DFT results

ωB97X-D3(BJ) predicts that the reactant complex of the gas-phase protolysis Co(tmeda)Cl2 + HCOOH → Co(tmeda)(HCOO)Cl + HCl (quartet; tmeda: tetramethylethylenediamine) has a r_Co–Cl (bond cleaved in the reaction) of 2.29 Å, a Mayer bond order of the reaction's scissile Co–Cl bond of 0.68, a r_H–O (bond cleaved in the reaction) of 1.00 Å, a Mayer bond order of the reaction's scissile H–O bond of 0.87, a r(Co–O) for the bond made in the reaction of 2.39 Å and a MBO of the Co–O bond that forms in the reaction of 0.16.

ωB97X-D3(BJ) predicts that the gas-phase ligand exchange CoCp2 + AlCl3 → CoCpCl + AlCpCl2 has a new Co–Cl bond length in the first product of 2.13 Å, a Co–Cl Mayer bond order in the first product (new bond) of 1.04, a Hirshfeld atomic charge of cobalt in product 1 of 0.32 e, an interatomic distance R(Al-C) of the newly created bond in the second product of 2.19 Å, a BO_Mayer(Al–C) of the new bond in product 2 of 2.18 and an Al Hirshfeld charge (product 2) of 0.46 e.

ωB97X-D3(BJ) gives the CoH(tmeda)Cl + AlH2Cl product channel of the gas-phase Co(tmeda)Cl2 + AlH3 reaction (tmeda: tetramethylethylenediamine) an internuclear separation of the reacting Co–Cl bond in the first reactant of 2.21 Å, a Co-Cl Mayer BO (reacting bond, reactant 1) of 0.85, a q_Hirshfeld(Co) in the first reactant of 0.26 e, a r(Al-H) for the reacting bond of reactant 2 of 1.59 Å, a Mayer bond order (MBO) of the reactive Al–H bond in the second reactant of 0.95 and an Al Hirshfeld charge (reactant 2) of 0.49 e.

ωB97X-D3(BJ) predicts that the gas-phase abstraction Co(tmeda)Cl2 + SiH3 → Co(tmeda)Cl + SiH3Cl (tmeda: tetramethylethylenediamine) has an internuclear separation of the reacting Co–Cl bond in the first reactant of 2.21 Å, a Co-Cl Mayer BO (reacting bond, reactant 1) of 0.85 and a q_Hirshfeld(Co) in the first reactant of 0.26 e.

ωB97X-D3(BJ) predicts that gaseous CoCl(NH2) (name: amidochlorocobalt) has a distance between the cobalt and chlorine atoms of 2.149 Å, a distance between the cobalt and nitrogen atoms of 1.799 Å and an angle between the Co–Cl and Co–N bonds of 180 degrees.

ωB97X-D3(BJ) predicts that gaseous CoCl2(NH3)⁺ (quintet, cation of: amminedichlorocobalt) has a central atom–ligand distance d(Co–Cl) of 2.043 Å, a distance between the cobalt and nitrogen atoms of 2.043 Å, an angle between two Co–Cl bonds of 132 degrees and an angle between the Co–Cl and Co–N bonds of 113 degrees.

ωB97X-D3(BJ) gives the product complex of the gas-phase abstraction Co(tmeda)Cl2 + SiH3 → Co(tmeda)Cl + SiH3Cl (triplet; tmeda: tetramethylethylenediamine) (remark: spin-contaminated) a r_Co–Cl (bond cleaved in the reaction) of 4.03 Å, a Mayer bond order of the reaction's scissile Co–Cl bond of 0.03, a r(Si–Cl) for the bond made in the reaction of 2.10 Å and a MBO of the Si–Cl bond that forms in the reaction of 1.03.

ωB97X-D3(BJ) predicts that the post-abstraction complex for CoCl2 + SiH3 → CoCl + SiH3Cl (gas phase) (multiplicity = 3) has a r_Co–Cl (bond cleaved in the reaction) of 3.73 Å, a Mayer bond order of the reaction's scissile Co–Cl bond of 0.02, a r(Si–Cl) for the bond made in the reaction of 2.03 Å and a MBO of the Si–Cl bond that forms in the reaction of 1.21.

ωB97X-D3(BJ) predicts that gaseous CoCl2(tmeda)⁺ (quintet, cation of: dichloro(tetramethylethylenediamine)cobalt) has a central atom–ligand distance d(Co–Cl) of 2.086 Å, a central atom–ligand distance d(Co–N) of 2.070 Å, an angle between two Co–Cl bonds of 125 degrees, a minimum bond angle θ(Cl–Co–N) of 109 degrees, a largest Cl–Co–N bond angle of 110 degrees and an angle between two Co–N bonds of 88 degrees.

ωB97X-D3(BJ) gives the gas-phase proton-transfer reaction CoCl2 + HI → CoClI + HCl an internuclear separation of the reacting Co–Cl bond in the first reactant of 2.09 Å, a Co-Cl Mayer BO (reacting bond, reactant 1) of 1.13, a q_Hirshfeld(Co) in the first reactant of 0.44 e, a r(H-I) for the reacting bond of reactant 2 of 1.61 Å and a Mayer bond order (MBO) of the reactive H–I bond in the second reactant of 0.99.

ωB97X-D3(BJ) predicts that the prereactive complex in the gas-phase abstraction reaction of H atoms with CoCl2 forming CoCl and HCl (multiplicity = 3) has a r_Co–Cl (bond cleaved in the reaction) of 2.08 Å, a Mayer bond order of the reaction's scissile Co–Cl bond of 1.06, a r(H–Cl) for the bond made in the reaction of 2.56 Å and a MBO of the H–Cl bond that forms in the reaction of 0.06.

ωB97X-D3(BJ) predicts that the gas-phase abstraction Co(tmeda)Cl2 + H → Co(tmeda)Cl + HCl (tmeda: tetramethylethylenediamine) has an internuclear separation of the reacting Co–Cl bond in the first reactant of 2.21 Å, a Co-Cl Mayer BO (reacting bond, reactant 1) of 0.85 and a q_Hirshfeld(Co) in the first reactant of 0.26 e.

ωB97X-D3(BJ) predicts that the gas-phase proton-transfer reaction Co(CH2CHCH2)(CO)3 + HCl → CoCl(CO)3 + CH3CHCH2 has a new Co–Cl bond length in the first product of 2.15 Å, a Co–Cl Mayer bond order in the first product (new bond) of 0.94, a Hirshfeld atomic charge of cobalt in product 1 of 0.06 e, an interatomic distance R(H-C) of the newly created bond in the second product of 1.10 Å and a BO_Mayer(H–C) of the new bond in product 2 of 0.96.

ωB97X-D3(BJ) predicts that CoCl2 + CH3 → CoCl + CH3Cl (abstraction, gas phase) has an internuclear separation of the reacting Co–Cl bond in the first reactant of 2.09 Å, a Co-Cl Mayer BO (reacting bond, reactant 1) of 1.13 and a q_Hirshfeld(Co) in the first reactant of 0.44 e.